Simulation summary

Task: estimate the DFT (PBEsol) result for cubic Zr4Au2B (#227).
Answer: formation energy per atom -0.52 eV/atom

Task: estimate the DFT (r2SCAN) result for beta-KSiH3.
Answer: formation energy per atom -0.19 eV/atom